{"formula": "double perovskite Ca2TiSiO6", "xc": "r2SCAN", "density [g/cm³]": 4.11, "decomposition energy (negative if stable) [meV/atom]": 82, "E_coh [eV per atom]": 6.34}
{"formula": "BaCdGe", "sg": "P63/mmc", "xc": "r2SCAN", "density [g/cm³]": 5.83, "decomposition energy (negative if stable) [meV/atom]": -57, "E_coh [eV per atom]": 2.91, "density of states at the Fermi level [per eV per atom]": 0.09}
{"formula": "chromium(IV) oxide (CrO2)", "sg": "Pbcn", "xc": "r2SCAN", "density [g/cm³]": 5.00, "decomposition energy (negative if stable) [meV/atom]": 36, "E_coh [eV per atom]": 5.21, "density of states at the Fermi level [per eV per atom]": 0.22, "experiment": "CrO2 (P42/mnm): cohesive energy 5.16 eV per atom; CrO2 (rutile, P42/mnm): density 4.89 g/cm³ (X-ray density)"}
{"formula": "KAg2PbTe4", "sg": "I4mm", "xc": "r2SCAN", "density [g/cm³]": 6.68, "decomposition energy (negative if stable) [meV/atom]": 41, "E_coh [eV per atom]": 2.72, "density of states at the Fermi level [per eV per atom]": 0.23}
{"formula": "ferroelectric caesium dihydrogen phosphate", "xc": "r2SCAN", "density [g/cm³]": 3.25, "decomposition energy (negative if stable) [meV/atom]": -19, "E_coh [eV per atom]": 4.48, "experiment": "CsH2PO4 (monoclinic, P21/m): density 3.2 g/cm³"}
{"formula": "Y2Sc5Cl10", "sg": "Cm", "xc": "r2SCAN", "density [g/cm³]": 2.82, "decomposition energy (negative if stable) [meV/atom]": 31, "E_coh [eV per atom]": 4.43, "density of states at the Fermi level [per eV per atom]": 0.23}
{"formula": "ScZr2Si3", "sg": "P21/m", "xc": "PBE", "density [g/cm³]": 4.83, "decomposition energy (negative if stable) [meV/atom]": 11, "E_coh [eV per atom]": 5.93, "density of states at the Fermi level [per eV per atom]": 0.48}
{"formula": "Cs2HgCoCl6", "sg": "I4/mmm", "xc": "r²SCAN+rVV10", "density [g/cm³]": 4.52, "decomposition energy (negative if stable) [meV/atom]": 24, "E_coh [eV per atom]": 3.07}
{"formula": "Rb2Ni3Se4", "sg": "Fmmm", "xc": "r²SCAN+rVV10", "density [g/cm³]": 5.10, "decomposition energy (negative if stable) [meV/atom]": -47, "E_coh [eV per atom]": 3.77}
{"formula": "Au3Hg", "sg": "R-3m", "xc": "r2SCAN", "density [g/cm³]": 17.68, "decomposition energy (negative if stable) [meV/atom]": 76, "E_coh [eV per atom]": 2.62, "density of states at the Fermi level [per eV per atom]": 0.26}
{"formula": "Cs5InS4", "sg": "I-4", "xc": "r²SCAN+rVV10", "density [g/cm³]": 3.80, "decomposition energy (negative if stable) [meV/atom]": 42, "E_coh [eV per atom]": 3.15}
{"formula": "AlSeCl7", "sg": "R3m", "xc": "r²SCAN+rVV10", "density [g/cm³]": 2.18, "decomposition energy (negative if stable) [meV/atom]": 23, "E_coh [eV per atom]": 2.83}